Computed values

Task: estimate the G0W0@ωB97X-D3(BJ)//ωB97X-D3(BJ) result for gaseous MoCl4I (name: tetrachloroiodomolybdenum) (remark: not checked against measurements).
Answer: ionisation energy of occupied level 13, counted from the highest, degenerate levels grouped 14.2 eV, ionisation energy of occupied level 14, counted from the highest, degenerate levels grouped 14.2 eV, ionisation energy of occupied level 15, counted from the highest, degenerate levels grouped 14.7 eV, ionisation energy of occupied level 16, counted from the highest, degenerate levels grouped 21.7 eV, ionisation energy of occupied level 17, counted from the highest, degenerate levels grouped 24.6 eV and ionisation energy of occupied level 18, counted from the highest, degenerate levels grouped 25.6 eV

Q: What does G0W0@ωB97X-D3(BJ)//ωB97X-D3(BJ) give for gaseous Cu(nacnac)(PF3) (name: (N,N'-dimethyl-2,4-pentanediiminato)(trifluorophosphine)copper) (remark: not checked against measurements)?
A: The ionisation energy of occupied level 13, counted from the highest, degenerate levels grouped is 13.6 eV, the ionisation energy of occupied level 14, counted from the highest, degenerate levels grouped is 13.7 eV, the ionisation energy of occupied level 15, counted from the highest, degenerate levels grouped is 13.8 eV, the ionisation energy of occupied level 16, counted from the highest, degenerate levels grouped is 14.3 eV, the ionisation energy of occupied level 17, counted from the highest, degenerate levels grouped is 14.6 eV and the ionisation energy of occupied level 18, counted from the highest, degenerate levels grouped is 15.2 eV.

Q: What does G0W0@ωB97X-D3(BJ)//ωB97X-D3(BJ) give for gaseous Zr(SiCl3)Cl3 (name: trichloro(trichlorosilyl)zirconium) (remark: not checked against measurements)?
A: The ionisation energy of occupied level 13, counted from the highest, degenerate levels grouped is 25.3 eV, the ionisation energy of occupied level 14, counted from the highest, degenerate levels grouped is 26.3 eV and the ionisation energy of occupied level 15, counted from the highest, degenerate levels grouped is 38.9 eV.

Task: estimate the G0W0@ωB97X-D3(BJ)//ωB97X-D3(BJ) result for gaseous Ti(MeCp)H3 (name: trihydrido(methylcyclopentadienyl)titanium) (remark: not checked against measurements).
Answer: ionisation energy of occupied level 13, counted from the highest, degenerate levels grouped 18.6 eV, ionisation energy of occupied level 14, counted from the highest, degenerate levels grouped 21.9 eV, ionisation energy of occupied level 15, counted from the highest, degenerate levels grouped 23.0 eV, ionisation energy of occupied level 16, counted from the highest, degenerate levels grouped 24.4 eV and ionisation energy of occupied level 17, counted from the highest, degenerate levels grouped 27.6 eV

Task: estimate the G0W0@ωB97X-D3(BJ)//ωB97X-D3(BJ) result for gaseous PdH(acac) (name: (acetylacetonato)hydridopalladium) (remark: not checked against measurements).
Answer: ionisation energy of occupied level 13, counted from the highest, degenerate levels grouped 15.1 eV, ionisation energy of occupied level 14, counted from the highest, degenerate levels grouped 16.2 eV, ionisation energy of occupied level 15, counted from the highest, degenerate levels grouped 16.6 eV, ionisation energy of occupied level 16, counted from the highest, degenerate levels grouped 17.7 eV, ionisation energy of occupied level 17, counted from the highest, degenerate levels grouped 19.3 eV and ionisation energy of occupied level 18, counted from the highest, degenerate levels grouped 22.6 eV

Q: What does G0W0@ωB97X-D3(BJ)//ωB97X-D3(BJ) give for gaseous W(CO)5(NMe3) (name: pentacarbonyl(trimethylamine)tungsten) (remark: not checked against measurements)?
A: The ionisation energy of occupied level 13, counted from the highest, degenerate levels grouped is 15.3 eV, the ionisation energy of occupied level 14, counted from the highest, degenerate levels grouped is 15.6 eV, the ionisation energy of occupied level 15, counted from the highest, degenerate levels grouped is 15.9 eV, the ionisation energy of occupied level 16, counted from the highest, degenerate levels grouped is 17.0 eV, the ionisation energy of occupied level 17, counted from the highest, degenerate levels grouped is 17.4 eV and the ionisation energy of occupied level 18, counted from the highest, degenerate levels grouped is 17.6 eV.

Q: What does G0W0@ωB97X-D3(BJ)//ωB97X-D3(BJ) give for gaseous P(OEt)2 (name: diethoxophosphorus) (remark: not checked against measurements)?
A: The ionisation energy of occupied level 13, counted from the highest, degenerate levels grouped is 15.1 eV, the ionisation energy of occupied level 14, counted from the highest, degenerate levels grouped is 16.2 eV, the ionisation energy of occupied level 15, counted from the highest, degenerate levels grouped is 16.8 eV, the ionisation energy of occupied level 16, counted from the highest, degenerate levels grouped is 17.2 eV, the ionisation energy of occupied level 17, counted from the highest, degenerate levels grouped is 18.9 eV and the ionisation energy of occupied level 18, counted from the highest, degenerate levels grouped is 19.1 eV.

Task: estimate the G0W0@ωB97X-D3(BJ)//ωB97X-D3(BJ) result for gaseous VBr4 (name: vanadium tetrabromide) (remark: not checked against measurements).
Answer: ionisation energy of occupied level 13, counted from the highest, degenerate levels grouped 24.6 eV

Task: estimate the G0W0@ωB97X-D3(BJ)//ωB97X-D3(BJ) result for gaseous CoO(OH) (name: hydroxooxocobalt) (remark: not checked against measurements).
Answer: ionisation energy of occupied level 13, counted from the highest, degenerate levels grouped 15.1 eV, ionisation energy of occupied level 14, counted from the highest, degenerate levels grouped 15.6 eV, ionisation energy of occupied level 15, counted from the highest, degenerate levels grouped 16.8 eV, ionisation energy of occupied level 16, counted from the highest, degenerate levels grouped 17.4 eV, ionisation energy of occupied level 17, counted from the highest, degenerate levels grouped 27.3 eV and ionisation energy of occupied level 18, counted from the highest, degenerate levels grouped 29.4 eV

Q: What does G0W0@ωB97X-D3(BJ)//ωB97X-D3(BJ) give for gaseous Mn(SiH3)(CO)4 (name: tetracarbonyl(silyl)manganese) (remark: not checked against measurements)?
A: The ionisation energy of occupied level 13, counted from the highest, degenerate levels grouped is 19.8 eV and the ionisation energy of occupied level 14, counted from the highest, degenerate levels grouped is 35.0 eV.

Q: What does G0W0@ωB97X-D3(BJ)//ωB97X-D3(BJ) give for gaseous RuO(OH)2 (name: dihydroxooxoruthenium) (remark: not checked against measurements; a ground state's spin is unsure)?
A: The ionisation energy of occupied level 13, counted from the highest, degenerate levels grouped is 28.4 eV, the ionisation energy of occupied level 14, counted from the highest, degenerate levels grouped is 29.4 eV and the ionisation energy of occupied level 15, counted from the highest, degenerate levels grouped is 30.7 eV.

Q: What does G0W0@ωB97X-D3(BJ)//ωB97X-D3(BJ) give for gaseous iBu (name: isobutyl radical) (remark: not checked against measurements)?
A: The ionisation energy of occupied level 13, counted from the highest, degenerate levels grouped is 22.3 eV and the ionisation energy of occupied level 14, counted from the highest, degenerate levels grouped is 25.5 eV.

Q: What does G0W0@ωB97X-D3(BJ)//ωB97X-D3(BJ) give for gaseous GaMe2(NMe3) (name: dimethyl(trimethylamine)gallium) (remark: not checked against measurements)?
A: The ionisation energy of occupied level 13, counted from the highest, degenerate levels grouped is 20.6 eV, the ionisation energy of occupied level 14, counted from the highest, degenerate levels grouped is 20.9 eV, the ionisation energy of occupied level 15, counted from the highest, degenerate levels grouped is 21.2 eV, the ionisation energy of occupied level 16, counted from the highest, degenerate levels grouped is 23.8 eV, the ionisation energy of occupied level 17, counted from the highest, degenerate levels grouped is 24.0 eV and the ionisation energy of occupied level 18, counted from the highest, degenerate levels grouped is 24.1 eV.

Q: What does G0W0@ωB97X-D3(BJ)//ωB97X-D3(BJ) give for gaseous Cr(CO)3 (name: tricarbonylchromium) (remark: not checked against measurements; a ground state's spin is unsure)?
A: The ionisation energy of occupied level 13, counted from the highest, degenerate levels grouped is 19.1 eV, the ionisation energy of occupied level 14, counted from the highest, degenerate levels grouped is 34.2 eV and the ionisation energy of occupied level 15, counted from the highest, degenerate levels grouped is 34.9 eV.

Q: What does G0W0@ωB97X-D3(BJ)//ωB97X-D3(BJ) give for gaseous Rh(acac)(chd) (name: (acetylacetonato)(1,3-cyclohexadiene)rhodium) (remark: not checked against measurements)?
A: The ionisation energy of occupied level 13, counted from the highest, degenerate levels grouped is 13.4 eV, the ionisation energy of occupied level 14, counted from the highest, degenerate levels grouped is 13.6 eV, the ionisation energy of occupied level 15, counted from the highest, degenerate levels grouped is 13.9 eV, the ionisation energy of occupied level 16, counted from the highest, degenerate levels grouped is 14.0 eV, the ionisation energy of occupied level 17, counted from the highest, degenerate levels grouped is 14.1 eV and the ionisation energy of occupied level 18, counted from the highest, degenerate levels grouped is 14.3 eV.

Q: What does G0W0@ωB97X-D3(BJ)//ωB97X-D3(BJ) give for gaseous Sb(OMe) (name: methoxoantimony) (remark: not checked against measurements)?
A: The ionisation energy of occupied level 13, counted from the highest, degenerate levels grouped is 30.4 eV.

Q: What does G0W0@ωB97X-D3(BJ)//ωB97X-D3(BJ) give for gaseous Hf(NH2)2(NMe2)2 (name: diamidobis(dimethylamido)hafnium) (remark: not checked against measurements)?
A: The ionisation energy of occupied level 13, counted from the highest, degenerate levels grouped is 15.7 eV, the ionisation energy of occupied level 14, counted from the highest, degenerate levels grouped is 19.7 eV, the ionisation energy of occupied level 15, counted from the highest, degenerate levels grouped is 22.7 eV, the ionisation energy of occupied level 16, counted from the highest, degenerate levels grouped is 25.1 eV, the ionisation energy of occupied level 17, counted from the highest, degenerate levels grouped is 26.9 eV and the ionisation energy of occupied level 18, counted from the highest, degenerate levels grouped is 39.4 eV.

Q: What does G0W0@ωB97X-D3(BJ)//ωB97X-D3(BJ) give for gaseous GeF4(NMe3) (name: tetrafluoro(trimethylamine)germanium)?
A: The ionisation energy of occupied level 13, counted from the highest, degenerate levels grouped is 19.6 eV.

Q: What does G0W0@ωB97X-D3(BJ)//ωB97X-D3(BJ) give for gaseous MoF2Cl (name: chlorodifluoromolybdenum) (remark: not checked against measurements)?
A: The ionisation energy of occupied level 13, counted from the highest, degenerate levels grouped is 25.0 eV and the ionisation energy of occupied level 14, counted from the highest, degenerate levels grouped is 36.2 eV.

Task: estimate the G0W0@ωB97X-D3(BJ)//ωB97X-D3(BJ) result for gaseous Hf(NMe2)(OH)2 (name: (dimethylamido)dihydroxohafnium) (remark: not checked against measurements).
Answer: ionisation energy of occupied level 13, counted from the highest, degenerate levels grouped 17.2 eV, ionisation energy of occupied level 14, counted from the highest, degenerate levels grouped 19.8 eV, ionisation energy of occupied level 15, counted from the highest, degenerate levels grouped 22.7 eV, ionisation energy of occupied level 16, counted from the highest, degenerate levels grouped 27.0 eV, ionisation energy of occupied level 17, counted from the highest, degenerate levels grouped 29.6 eV and ionisation energy of occupied level 18, counted from the highest, degenerate levels grouped 39.2 eV

Q: What does G0W0@ωB97X-D3(BJ)//ωB97X-D3(BJ) give for gaseous IrO(OH)2 (name: dihydroxooxoiridium) (remark: not checked against measurements)?
A: The ionisation energy of occupied level 13, counted from the highest, degenerate levels grouped is 18.0 eV, the ionisation energy of occupied level 14, counted from the highest, degenerate levels grouped is 29.2 eV, the ionisation energy of occupied level 15, counted from the highest, degenerate levels grouped is 30.1 eV and the ionisation energy of occupied level 16, counted from the highest, degenerate levels grouped is 31.5 eV.

Q: What does G0W0@ωB97X-D3(BJ)//ωB97X-D3(BJ) give for gaseous MoO(NMe2) (name: (dimethylamido)oxomolybdenum) (remark: not checked against measurements)?
A: The ionisation energy of occupied level 13, counted from the highest, degenerate levels grouped is 13.2 eV, the ionisation energy of occupied level 14, counted from the highest, degenerate levels grouped is 13.8 eV, the ionisation energy of occupied level 15, counted from the highest, degenerate levels grouped is 14.5 eV, the ionisation energy of occupied level 16, counted from the highest, degenerate levels grouped is 15.8 eV, the ionisation energy of occupied level 17, counted from the highest, degenerate levels grouped is 16.1 eV and the ionisation energy of occupied level 18, counted from the highest, degenerate levels grouped is 16.5 eV.

Q: What does G0W0@ωB97X-D3(BJ)//ωB97X-D3(BJ) give for gaseous Mo(NtBu)2Me (name: bis(tert-butylimido)(methyl)molybdenum) (remark: not checked against measurements)?
A: The ionisation energy of occupied level 13, counted from the highest, degenerate levels grouped is 13.0 eV, the ionisation energy of occupied level 14, counted from the highest, degenerate levels grouped is 13.5 eV, the ionisation energy of occupied level 15, counted from the highest, degenerate levels grouped is 13.8 eV, the ionisation energy of occupied level 16, counted from the highest, degenerate levels grouped is 15.0 eV, the ionisation energy of occupied level 17, counted from the highest, degenerate levels grouped is 15.2 eV and the ionisation energy of occupied level 18, counted from the highest, degenerate levels grouped is 15.4 eV.

Q: What does G0W0@ωB97X-D3(BJ)//ωB97X-D3(BJ) give for gaseous IrMeF2 (name: difluoro(methyl)iridium) (remark: not checked against measurements)?
A: The ionisation energy of occupied level 13, counted from the highest, degenerate levels grouped is 15.2 eV, the ionisation energy of occupied level 14, counted from the highest, degenerate levels grouped is 15.4 eV, the ionisation energy of occupied level 15, counted from the highest, degenerate levels grouped is 15.9 eV, the ionisation energy of occupied level 16, counted from the highest, degenerate levels grouped is 16.2 eV, the ionisation energy of occupied level 17, counted from the highest, degenerate levels grouped is 16.8 eV and the ionisation energy of occupied level 18, counted from the highest, degenerate levels grouped is 17.3 eV.